DFT results

Calculations on the Sb–Si complex (Sb_Si–Si_i) in diamond cubic elemental silicon [Fd-3m, no. 227] (spin magnetic moments of 0 and 1 μB in charge states +1 and 0, respectively, metastable in charge state +1) with hybrid DFT (HSE06) (remark: it has rearranged away from the named sites; such barriers missed their lab check, and real ones can be far lower) yield a classical capture barrier from the configuration-coordinate curves (hole capture at charge 0) of 0.20 eV and a Marcus capture barrier (hole capture at charge 0) of 0.13 eV.
Calculations on Sc incorporated on the Ti sublattice (ScTi) in anatase (titania) (net spin moment: 0 μB for charge +1, 1 μB for charge 0) with hybrid DFT (HSE06) (remark: the same atoms are lower as another defect; the spin is unsure; may be a broken-symmetry spin state; the host also self-traps holes; from an extrapolated curve; such barriers missed their lab check, and real ones can be far lower) yield a classical capture barrier from the configuration-coordinate curves (hole capture at charge 0) of 0.06 eV and a Marcus capture barrier (hole capture at charge 0) of 0.07 eV.
With DFT (r2SCAN), we obtain for the Sn–W complex (SnIn–WIn) in indium gallium zinc oxide [P2/m, no. 10] (ordered cations, on the In site with 6 O neighbours (mean 2.19 Å) and the In site with 6 O neighbours (mean 2.19 Å), spin 1 μB at q = +3 and 2 μB at q = +2, metastable configuration at q = +2) (remark: the pair isn't bound at some charges; such barriers missed their lab check, and real ones can be far lower) a classical capture barrier from the configuration-coordinate curves (hole capture at charge +2) of 0.13 eV.
With hybrid DFT (HSE06), we obtain for Mo on Si's site in 3C-SiC [F-43m] (net spin 1 μB at charge +1 and 2 μB at charge 0) (remark: such barriers missed their lab check, and real ones can be far lower) a classical capture barrier from the configuration-coordinate curves (electron capture at charge +1) of 0.33 eV, a Marcus capture barrier (electron capture at charge +1) of 0.31 eV and a Marcus capture barrier (hole capture at charge 0) of 0.68 eV.
Calculations on P incorporated on the O sublattice (PO) in beta-gallia (O site type: 3 × Ga at mean 1.87 Å, spin polarization 1 μB at q = +2 and 0 μB at q = +1, metastable minimum used for q = +2) with DFT (r2SCAN) (remark: one charge is never the lowest (negative U); such barriers missed their lab check, and real ones can be far lower) yield a classical capture barrier from the configuration-coordinate curves (electron capture at charge +2) of 0.56 eV.
Calculations on the P–vacancy complex (PGe–VSi) in zinc-blende Si0.5Ge0.5 (chemically ordered alloy, total spin moment of 0 μ_B in the +1 charge state and 1 μ_B in the 0 charge state) with HISS (remark: the carrier changes its orbital on the way; from an extrapolated curve; such barriers missed their lab check, and real ones can be far lower) yield a classical capture barrier from the configuration-coordinate curves (hole capture at charge 0) of 0.01 eV.
With DD-r²SCAN, we obtain for an oxygen–zinc divacancy (VO–VZn) in wurtzite zinc(II) oxide [P6_3mc, no. 186] (net spin moment: 1 μB for charge +1, 0 μB for charge 0) (remark: the carrier changes its orbital on the way; such barriers missed their lab check, and real ones can be far lower) a classical capture barrier from the configuration-coordinate curves (electron capture at charge +1) of 0.43 eV, a Marcus capture barrier (electron capture at charge +1) of 0.68 eV and a Marcus capture barrier (hole capture at charge 0) of 0.00 eV.
Calculations on the Ti–vacancy complex (TiIn–VIn) in c-indium sesquioxide (In sites: CN = 6 to O, d_avg = 2.18 Å, and CN = 6 to O, d_avg = 2.19 Å, M = 1 μB (q = -1), 0 μB (q = -2), metastable at q = -1) with HISS (remark: one charge is never the lowest (negative U); the host also self-traps holes; from an extrapolated curve; such barriers missed their lab check, and real ones can be far lower) yield a classical capture barrier from the configuration-coordinate curves (hole capture at charge -2) of 0.14 eV.
With hybrid DFT (HSE06), we obtain for a vacant Al site (VAl) in theta-aluminium oxide (Al site, CN = 4 (O), d_avg = 1.77 Å, M = 3 μB (q = 0), 2 μB (q = -1)) (remark: the spin is unsure; from an extrapolated curve; such barriers missed their lab check, and real ones can be far lower) a classical capture barrier from the configuration-coordinate curves (hole capture at charge -1) of 0.00 eV and a Marcus capture barrier (hole capture at charge -1) of 0.01 eV.
Calculations on Ti incorporated on the Al sublattice (TiAl) in wurtzite aluminium nitride (net spin moment: 1 μB for charge 0, 2 μB for charge -1) with DFT (r2SCAN) (remark: such barriers missed their lab check, and real ones can be far lower) yield a classical capture barrier from the configuration-coordinate curves (electron capture at charge 0) of 0.01 eV and a Marcus capture barrier (electron capture at charge 0) of 0.01 eV.
With DFT (r2SCAN), we obtain for Al incorporated on the Hf sublattice (AlHf) in ordered Hf0.5Zr0.5O2 [Pc, no. 7] (net spin moment: 1 μB for charge 0, 0 μB for charge -1) (remark: the same atoms are lower as another defect; such barriers missed their lab check, and real ones can be far lower) a classical capture barrier from the configuration-coordinate curves (electron capture at charge 0) of 1.31 eV.
Calculations on the Fe–Ge complex (FeGa–GeGa) in wurtzite gallium(III) nitride [P6_3mc, no. 186] (net spin moment: 5 μB for charge +1, 4 μB for charge 0) with DD-r²SCAN (remark: such barriers missed their lab check, and real ones can be far lower) yield a classical capture barrier from the configuration-coordinate curves (electron capture at charge +1) of 0.18 eV, a Marcus capture barrier (electron capture at charge +1) of 0.16 eV, a classical capture barrier from the configuration-coordinate curves (hole capture at charge 0) of 1.76 eV and a Marcus capture barrier (hole capture at charge 0) of 1.78 eV.
With HISS, we obtain for Tc incorporated on the Zr sublattice (TcZr) in baddeleyite (zirconium oxide) (net spin moment: 1 μB for charge -2, 2 μB for charge -3) (remark: the spin is unsure; a lower electronic state was found; one charge is never the lowest (negative U); one vibration describes it poorly; the carrier changes its orbital on the way; such barriers missed their lab check, and real ones can be far lower) a classical capture barrier from the configuration-coordinate curves (electron capture at charge -2) of 0.95 eV and a Marcus capture barrier (electron capture at charge -2) of 0.38 eV.
With DFT (r2SCAN), we obtain for the B–C complex (BSi–CN) in beta-trisilicon tetranitride [P6_3/m, no. 176] (N site, CN = 3 (Si), d_avg = 1.73 Å, M = 0 μB (q = +2), 1 μB (q = +1)) (remark: a lower electronic state was found; one charge would lose its carrier to a band; such barriers missed their lab check, and real ones can be far lower) a classical capture barrier from the configuration-coordinate curves (hole capture at charge +1) of 0.73 eV.
With DD-r²SCAN, we obtain for antisite S on the Zn sublattice (SZn) in zinc-blende ZnS (net spin moment: 0 μB for charge 0, 1 μB for charge -1) (remark: a lower electronic state was found; the carrier changes its orbital on the way; one vibration describes it poorly; from an extrapolated curve; such barriers missed their lab check, and real ones can be far lower) a classical capture barrier from the configuration-coordinate curves (electron capture at charge 0) of 0.06 eV.
With DFT (r2SCAN), we obtain for Sn on Hf's site next to Ta on Hf's site in monoclinic HfO2 [P21/c] (net spin 1 μB at charge -2 and 2 μB at charge -3) (remark: the pair isn't bound at some charges; one charge would lose its carrier to a band; such barriers missed their lab check, and real ones can be far lower) a classical capture barrier from the configuration-coordinate curves (electron capture at charge -2) of 0.25 eV.
With DFT (r2SCAN), we obtain for Ti on C's site in C [Fd-3m] (net spin 1 μB at charge +1 and 0 μB at charge 0) (remark: one charge would lose its carrier to a band; such barriers missed their lab check, and real ones can be far lower) a classical capture barrier from the configuration-coordinate curves (hole capture at charge 0) of 0.26 eV.
Calculations on Cr incorporated on the Ti sublattice (CrTi) in tetragonal strontium titanium oxide (net spin moment: 1 μB for charge +1, 2 μB for charge 0) with DD-r²SCAN (remark: the carrier changes its orbital on the way; depends on the cell's size; may include a distortion of the host itself; such barriers missed their lab check, and real ones can be far lower) yield a classical capture barrier from the configuration-coordinate curves (electron capture at charge +1) of 0.64 eV, a Marcus capture barrier (electron capture at charge +1) of 0.57 eV and a Marcus capture barrier (hole capture at charge 0) of 0.01 eV.
Calculations on P on Si's site next to interstitial O in α-quartz SiO2 [P3221] (net spin 1 μB at charge 0 and 0 μB at charge -1, in a metastable form at charge 0) with hybrid DFT (HSE06) (remark: from an extrapolated curve; such barriers missed their lab check, and real ones can be far lower) yield a classical capture barrier from the configuration-coordinate curves (hole capture at charge -1) of 0.21 eV.
With HISS, we obtain for Li incorporated on the Be sublattice (LiBe) in wurtzite beryllia [P6_3mc, no. 186] (net spin moment: 1 μB for charge 0, 0 μB for charge -1) (remark: from an extrapolated curve; such barriers missed their lab check, and real ones can be far lower) a classical capture barrier from the configuration-coordinate curves (hole capture at charge -1) of 0.00 eV and a Marcus capture barrier (hole capture at charge -1) of 0.01 eV.
Calculations on Re on Mg's site in MgO [Fm-3m] (net spin 2 μB at charge +3 and 3 μB at charge +2) with HISS (remark: the carrier changes its orbital on the way; from an extrapolated curve; such barriers missed their lab check, and real ones can be far lower) yield a classical capture barrier from the configuration-coordinate curves (hole capture at charge +2) of 0.01 eV.
With HISS, we obtain for Pt at an interstitial site (Pt_i) in cubic gallium(III) arsenide (net spin moment: 1 μB for charge +1, 0 μB for charge 0) (remark: such barriers missed their lab check, and real ones can be far lower) a classical capture barrier from the configuration-coordinate curves (electron capture at charge +1) of 2.38 eV, a Marcus capture barrier (electron capture at charge +1) of 0.88 eV and a Marcus capture barrier (hole capture at charge 0) of 0.00 eV.
With DFT (r2SCAN), we obtain for antisite Ga on the P sublattice (GaP) in cubic gallium(III) phosphide (net spin moment: 1 μB for charge -1, 0 μB for charge -2) (remark: such barriers missed their lab check, and real ones can be far lower) a classical capture barrier from the configuration-coordinate curves (electron capture at charge -1) of 0.37 eV, a Marcus capture barrier (electron capture at charge -1) of 0.47 eV and a Marcus capture barrier (hole capture at charge -2) of 0.57 eV.
With hybrid DFT (HSE06), we obtain for vanadium incorporated on the La sublattice in A-type lanthanum(III) oxide (net spin moment: 0 μB for charge +2, 1 μB for charge +1) (remark: the host also self-traps holes; such barriers missed their lab check, and real ones can be far lower) a classical capture barrier from the configuration-coordinate curves (hole capture at charge +1) of 0.26 eV and a Marcus capture barrier (hole capture at charge +1) of 0.22 eV.